First-principles data

Q: What does r²SCAN give for YInAlGaO6 (space group R3) (+1% biaxial strain in the (0001) plane, other dimensions held)?
A: The conduction-band effective mass is 0.35 m0.

Task: estimate the r²SCAN result for monoclinic KBiHf2O6 (space group C2/m, monoclinic).
Answer: conduction-band effective mass 1.42 m0